Calculated properties

According to ωB97X-D3(BJ), the VCl4·(CH3)2NNH2 adduct preceding gas-phase protolysis to V(CH3N(CH3)NH)Cl3 and HCl (doublet spin state) has a r(V–Cl) of the scissile bond of 2.17 Å, a V-Cl Mayer bond order (bond broken by the reaction) of 1.07, a r(H–N) of the scissile bond of 1.02 Å, a H-N Mayer bond order (bond broken by the reaction) of 0.97, a distance between the V and N atoms that become bonded in the reaction of 2.28 Å and a Mayer bond order for the vanadium–nitrogen bond established in the course of the reaction of 0.46.